DFT results

Ni2GeSi (space group Pmc21) / PET-OMat-S (machine-learned potential) / enthalpy of formation -0.36 eV atom⁻¹